SrTiO₃ in the perovskite structure with 1 H_i and 1 Ti-site Y per 8 f.u., most stable configuration found, fully relaxed, P1 symmetry, pseudocubic a ≤ b ≤ c, clamped single-domain values at 0 K by DFT (LDA) (remark: the same calculation in r2SCAN+rVV10 missed its lab check; the field probably drives it into or near another form; the cell is polar, so this may be a frozen ferroelectric's response; omits the quantum motion that keeps real SrTiO3 non-polar) => permittivity between fields of ±1 MV/cm (along b) 106, polarization induced by 1 MV/cm (along b, in the stiffer sense) 5.44 μC/cm², energy density stored at 1 MV/cm (along b, in the stiffer sense) 2.55 J/cm³, polarization induced by 1 MV/cm (along b, in the softer sense) 13.20 μC/cm², energy density stored at 1 MV/cm (along b, in the softer sense) 7.55 J/cm³
perovskite-phase GdScO₃, (001)-oriented film under -2% biaxial strain, space group P21/m, pseudocubic axes with a ≤ b, single domain, 0 K, constant strain by r²SCAN+rVV10 with PBEsol's Born charges and ε∞ (remark: not checked against measurements) => permittivity between fields of ±1 MV/cm (normal to the film) 26.3, polarization induced by 1 MV/cm (normal to the film) 2.24 μC/cm², energy density stored at 1 MV/cm (normal to the film) 1.12 J/cm³
perovskite BaTiO3, (111) film at +2% biaxial strain, space group Cm, pseudocubic axes a ≤ b ≤ c, single domain at 0 K and fixed strain by r²SCAN+rVV10 with PBEsol's Born charges and ε∞ (remark: this method missed its lab check; the cell is polar, so this may be a frozen ferroelectric's response) => permittivity between fields of ±1 MV/cm (normal to the film) 34.5, polarization induced by 1 MV/cm (normal to the film, in the stiffer sense) 2.94 μC/cm², energy density stored at 1 MV/cm (normal to the film, in the stiffer sense) 1.47 J/cm³
rutile-structured TiO₂ with 2 aluminum substituted for titanium and 1 missing oxygen atom per 16 formula units, lowest arrangement found, (110) film strained 50% of the way to the lattice of SnO2, space group Cm, the ideal rutile cell's axes a ≤ b, single domain at 0 K and fixed strain by r²SCAN+rVV10 with PBEsol's Born charges and ε∞ (remark: this method missed its lab check; the rutile cell can't hold a distortion that may lower it; for one orientation of the dopants; the cell is polar, so this may be a frozen ferroelectric's response; undoped rutile TiO2 comes out much too soft) => permittivity between fields of ±1 MV/cm (normal to the film) 44.0, polarization induced by 1 MV/cm (normal to the film, in the stiffer sense) 3.76 μC/cm², energy density stored at 1 MV/cm (normal to the film, in the stiffer sense) 1.87 J/cm³
8-formula-unit SrTiO₃ perovskite supercell with 2 La substituted for Sr and 2 Al for Ti, one quasi-random cell, stress-free, space group Cm, pseudocubic axes a ≤ b ≤ c, single domain at 0 K and fixed strain by DFT-PBEsol (remark: the same calculation in r2SCAN+rVV10 missed its lab check; functionals disagree on whether it's polar; seems to include a switch that may be irreversible; the cell is polar, so this may be a frozen ferroelectric's response; omits the quantum motion that keeps real SrTiO3 non-polar) => permittivity between fields of ±1 MV/cm (along a) 141, polarization induced by 1 MV/cm (along a, in the stiffer sense) 9.39 μC/cm², energy density stored at 1 MV/cm (along a, in the stiffer sense) 3.83 J/cm³, polarization induced by 1 MV/cm (along a, in the softer sense) 15.42 μC/cm², energy density stored at 1 MV/cm (along a, in the softer sense) 3.82 J/cm³
perovskite SrSnO3, (110) film at -2% biaxial strain, space group Pnma, pseudocubic axes a ≤ b, single domain at 0 K and fixed strain by DFT (LDA) (remark: not checked against measurements) => permittivity between fields of ±1 MV/cm (normal to the film) 15.4, polarization induced by 1 MV/cm (normal to the film) 1.27 μC/cm², energy density stored at 1 MV/cm (normal to the film) 0.63 J/cm³
rutile-based superlattice of TiO₂ and SiO₂ layered parallel to the (110) plane, 1 and 1 cation planes in turn, stress-free, space group Pmm2, the ideal rutile cell's axes a ≤ b, single domain at 0 K and fixed strain by DFT-PBEsol (remark: the same calculation in r2SCAN+rVV10 missed its lab check; the cell is polar, so this may be a frozen ferroelectric's response; undoped rutile TiO2 comes out much too soft) => permittivity between fields of ±1 MV/cm (normal to the layers) 26.2, polarization induced by 1 MV/cm (normal to the layers) 2.23 μC/cm², energy density stored at 1 MV/cm (normal to the layers) 1.12 J/cm³
rutile-structured TiO₂ with 2 aluminum substituted for titanium and 1 missing oxygen atom per 8 formula units, single-domain (100) film held at -1% biaxial strain, 0 K, fixed cell, most favorable configuration found, space group P1, ideal rutile coordinate system by DFT (LDA) (remark: the same calculation in r2SCAN+rVV10 missed its lab check; undoped rutile TiO2 comes out much too soft) => permittivity between fields of ±1 MV/cm (normal to the film) 33.2, polarization induced by 1 MV/cm (normal to the film, in the stiffer sense) 2.70 μC/cm², energy density stored at 1 MV/cm (normal to the film, in the stiffer sense) 1.33 J/cm³
(Sc, F) co-doped rutile TiO₂ with 1 Sc replacing Ti and 1 F replacing O in 16 formula units, Cm symmetry, lowest in energy of the configurations tested, zero-stress cell, axes as in ideal rutile (a ≤ b), single domain at constant strain and 0 K by DFT (LDA) (remark: the same calculation in r2SCAN+rVV10 missed its lab check; functionals disagree on how polar it is; the cell is polar, so this may be a frozen ferroelectric's response; undoped rutile TiO2 comes out much too soft) => permittivity between fields of ±1 MV/cm (along c) 243, polarization induced by 1 MV/cm (along c, in the stiffer sense) 20.74 μC/cm², energy density stored at 1 MV/cm (along c, in the stiffer sense) 8.82 J/cm³, polarization induced by 1 MV/cm (along c, in the softer sense) 22.15 μC/cm², energy density stored at 1 MV/cm (along c, in the softer sense) 9.39 J/cm³
(Nd, F) co-doped rutile TiO₂ with 1 Nd replacing Ti and 1 F replacing O in 8 formula units, lowest-energy ordering found, stress-free lattice, symmetry P1, ideal rutile axes chosen so that a ≤ b, single domain, mechanically clamped response at 0 K by r²SCAN+rVV10 with PBEsol's Born charges and ε∞ (remark: this method missed its lab check; the rutile cell is partly reconstructed; the cell is polar, so this may be a frozen ferroelectric's response; undoped rutile TiO2 comes out much too soft) => permittivity between fields of ±1 MV/cm (along c) 51.4, polarization induced by 1 MV/cm (along c, in the stiffer sense) 4.34 μC/cm², energy density stored at 1 MV/cm (along c, in the stiffer sense) 2.15 J/cm³, polarization induced by 1 MV/cm (along c, in the softer sense) 4.57 μC/cm², energy density stored at 1 MV/cm (along c, in the softer sense) 2.30 J/cm³
a (110) superlattice of rutile TiO2 and HfO2, 1 and 3 cation planes in turn, stress-free, space group Pm, the ideal rutile cell's axes a ≤ b, single domain at 0 K and fixed strain by DFT (LDA) (remark: the same calculation in r2SCAN+rVV10 missed its lab check; the cell is polar, so this may be a frozen ferroelectric's response; undoped rutile TiO2 comes out much too soft) => permittivity between fields of ±1 MV/cm (normal to the layers) 31.3, polarization induced by 1 MV/cm (normal to the layers) 2.69 μC/cm², energy density stored at 1 MV/cm (normal to the layers) 1.34 J/cm³
(001)-oriented rock-salt MgO/CaO superlattice, 1 and 1 cation planes in turn, stress-free, space group P4/mmm, pseudocubic axes a ≤ b, single domain at 0 K and fixed strain by r²SCAN+rVV10 with PBEsol's Born charges and ε∞ (remark: not checked against measurements; r2SCAN+rVV10 misses the rise in permittivity seen in real (Be,Mg)O films) => permittivity between fields of ±1 MV/cm (normal to the layers) 46.6, polarization induced by 1 MV/cm (normal to the layers) 4.03 μC/cm², energy density stored at 1 MV/cm (normal to the layers) 1.90 J/cm³
Hf-alloyed anatase TiO₂ with 2 Hf on the Ti sublattice per 8 formula units, single quasirandom cell, relaxed to σ = 0, SG P1̄, ideal anatase axes a ≤ b, one domain, 0 K, constant strain by DFT-PBEsol (remark: the same calculation in r2SCAN+rVV10 missed its lab check; functionals give different space groups) => permittivity between fields of ±1 MV/cm (along a) 95.4, polarization induced by 1 MV/cm (along a) 8.36 μC/cm², energy density stored at 1 MV/cm (along a) 3.69 J/cm³
perovskite-phase PbTiO₃, (001) film at +2% biaxial strain, space group Amm2, pseudocubic axes a ≤ b, single domain at 0 K and fixed strain by r²SCAN+rVV10 with PBEsol's Born charges and ε∞ (remark: this method missed its lab check; the cell is polar, so this may be a frozen ferroelectric's response) => permittivity between fields of ±1 MV/cm (normal to the film) 121, polarization induced by 1 MV/cm (normal to the film) 10.65 μC/cm², energy density stored at 1 MV/cm (normal to the film) 5.26 J/cm³
rutile-based superlattice of TiO₂ and ZrO₂ layered parallel to the (001) plane, alternating 2 and 1 cation planes, relaxed to zero stress, space group C2/c, ideal rutile axes with a ≤ b, single-domain response at constant strain and 0 K by r²SCAN+rVV10 with PBEsol's Born charges and ε∞ (remark: this method missed its lab check; the rutile cell can't hold a distortion that may lower it; its symmetry isn't settled; undoped rutile TiO2 comes out much too soft) => permittivity between fields of ±1 MV/cm (normal to the layers) 106, polarization induced by 1 MV/cm (normal to the layers) 9.29 μC/cm², energy density stored at 1 MV/cm (normal to the layers) 4.69 J/cm³
perovskite cell of 8 SrTiO₃ units with 1 of its titanium atoms replaced by hafnium, stress-free, space group R3, pseudocubic axes a ≤ b ≤ c, single domain at 0 K and fixed strain by DFT (LDA) (remark: the same calculation in r2SCAN+rVV10 missed its lab check; seems to include a switch that may be irreversible; the cell is polar, so this may be a frozen ferroelectric's response; omits the quantum motion that keeps real SrTiO3 non-polar) => permittivity between fields of ±1 MV/cm (along c) 208, polarization induced by 1 MV/cm (along c, in the stiffer sense) 7.48 μC/cm², energy density stored at 1 MV/cm (along c, in the stiffer sense) 3.34 J/cm³, polarization induced by 1 MV/cm (along c, in the softer sense) 29.19 μC/cm², energy density stored at 1 MV/cm (along c, in the softer sense) 3.46 J/cm³
a (100) superlattice of rutile TiO2 and SiO2, 5 and 1 cation planes in turn, stress-free, space group P2/m, the ideal rutile cell's axes, single domain at 0 K and fixed strain by r²SCAN+rVV10 with PBEsol's Born charges and ε∞ (remark: this method missed its lab check; undoped rutile TiO2 comes out much too soft) => permittivity between fields of ±1 MV/cm (normal to the layers) 63.7, polarization induced by 1 MV/cm (normal to the layers) 5.55 μC/cm², energy density stored at 1 MV/cm (normal to the layers) 2.77 J/cm³
perovskite cell of 4 SrTiO₃ units with 1 of its titanium atoms replaced by zirconium, coherent epitaxial (001) film on LaNiO₃, P4 symmetry, pseudocubic a ≤ b, single-domain state at 0 K and constant strain by r²SCAN+rVV10 with PBEsol's Born charges and ε∞ (remark: this method missed its lab check; for one orientation of the dopants; the cell is polar, so this may be a frozen ferroelectric's response; omits the quantum motion that keeps real SrTiO3 non-polar) => permittivity between fields of ±1 MV/cm (normal to the film) 41.6, polarization induced by 1 MV/cm (normal to the film, in the stiffer sense) 3.40 μC/cm², energy density stored at 1 MV/cm (normal to the film, in the stiffer sense) 1.65 J/cm³
rutile-structured TiO₂ with 1 lead substituted for titanium and 1 missing oxygen atom per 16 formula units, Cm symmetry, lowest in energy of the configurations tested, zero-stress cell, axes as in ideal rutile (a ≤ b), single domain at constant strain and 0 K by DFT-PBEsol (remark: the same calculation in r2SCAN+rVV10 missed its lab check; the rutile cell is partly reconstructed; the rutile cell can't hold a distortion that may lower it; the cell is polar, so this may be a frozen ferroelectric's response; undoped rutile TiO2 comes out much too soft) => permittivity between fields of ±1 MV/cm (along c) 239, polarization induced by 1 MV/cm (along c, in the stiffer sense) 15.30 μC/cm², energy density stored at 1 MV/cm (along c, in the stiffer sense) 7.10 J/cm³, polarization induced by 1 MV/cm (along c, in the softer sense) 26.88 μC/cm², energy density stored at 1 MV/cm (along c, in the softer sense) 12.76 J/cm³
rutile TiO2 with 2 Sc for Ti and 1 O vacancy in 8 formula units, lowest arrangement found, stress-free, space group Imm2, the ideal rutile cell's axes a ≤ b, single domain at 0 K and fixed strain by r²SCAN+rVV10 with PBEsol's Born charges and ε∞ (remark: this method missed its lab check; undoped rutile TiO2 comes out much too soft) => permittivity between fields of ±1 MV/cm (along c) 39.2, polarization induced by 1 MV/cm (along c) 3.38 μC/cm², energy density stored at 1 MV/cm (along c) 1.69 J/cm³
rutile TiO2 with 2 Zn for Ti and 4 Ta for Ti in 12 formula units, lowest arrangement found, stress-free, space group Cmm2, the ideal rutile cell's axes a ≤ b, single domain at 0 K and fixed strain by DFT-PBEsol (remark: the same calculation in r2SCAN+rVV10 missed its lab check; undoped rutile TiO2 comes out much too soft) => permittivity between fields of ±1 MV/cm (along b) 89.3, polarization induced by 1 MV/cm (along b) 7.82 μC/cm², energy density stored at 1 MV/cm (along b) 3.88 J/cm³
perovskite SrTiO3 with 1 La for Sr and 1 Al for Ti in 8 formula units, one quasi-random cell, stress-free, space group P1, pseudocubic axes a ≤ b ≤ c, single domain at 0 K and fixed strain by DFT-PBEsol (remark: the same calculation in r2SCAN+rVV10 missed its lab check; the cell is polar, so this may be a frozen ferroelectric's response; omits the quantum motion that keeps real SrTiO3 non-polar) => permittivity between fields of ±1 MV/cm (along a) 154, polarization induced by 1 MV/cm (along a, in the stiffer sense) 12.65 μC/cm², energy density stored at 1 MV/cm (along a, in the stiffer sense) 4.93 J/cm³, polarization induced by 1 MV/cm (along a, in the softer sense) 14.47 μC/cm², energy density stored at 1 MV/cm (along a, in the softer sense) 5.27 J/cm³
perovskite CaTiO3, (001) film clamped to the lattice of SrRuO3, space group Pmn21, pseudocubic axes a ≤ b, single domain at 0 K and fixed strain by DFT-PBEsol (remark: the same calculation in r2SCAN+rVV10 missed its lab check; the cell is polar, so this may be a frozen ferroelectric's response; r2SCAN+rVV10 overestimates undoped CaTiO3's permittivity) => permittivity between fields of ±1 MV/cm (normal to the film) 66.6, polarization induced by 1 MV/cm (normal to the film) 5.81 μC/cm², energy density stored at 1 MV/cm (normal to the film) 2.87 J/cm³
perovskite cell of 4 SrTiO₃ units with 1 of its titanium atoms replaced by zirconium, (111) film at -2% biaxial strain, space group P1, pseudocubic axes a ≤ b ≤ c, single domain at 0 K and fixed strain by DFT (LDA) (remark: the same calculation in r2SCAN+rVV10 missed its lab check; for one orientation of the dopants; seems to include a switch that may be irreversible; the cell is polar, so this may be a frozen ferroelectric's response; omits the quantum motion that keeps real SrTiO3 non-polar) => permittivity between fields of ±1 MV/cm (normal to the film) 174, polarization induced by 1 MV/cm (normal to the film, in the stiffer sense) 10.51 μC/cm², energy density stored at 1 MV/cm (normal to the film, in the stiffer sense) 4.28 J/cm³